Calculated properties

hexagonal Cu3Mg2Si (P6_3/mmc)
functional: r2SCAN
remark: not checked against measurements
λ: 0.198
a-axis transport EPC constant: 0.197
λtr,c: 0.185
logarithmic average phonon frequency ω_log: 23.6 meV

ScNi2Si2 (I4/mmm)
functional: RPBE
remark: not checked against measurements
λ: 0.333
a-axis transport EPC constant: 0.361
λtr,c: 0.382
logarithmic average phonon frequency ω_log: 20.7 meV